DFT-PBEsol run on Ba1 F6 Ru1 [R-3m] finished: net magnetic moment = 0.25 μB/atom
DFT-PBEsol run on Li1 Ni9 Pd2 [P-3m1] finished: net magnetic moment = 0.49 μB/atom
DFT-r2SCAN run on Mn4 Pd3 Pt1 [I4/mmm], -2.4% uniaxial strain along [100] finished: net magnetic moment = 0.00 μB/atom
DFT (LDA) run on NiIn2 [Fm-3m], on the lattice of AuIn2 finished: net magnetic moment = 0.00 μB/atom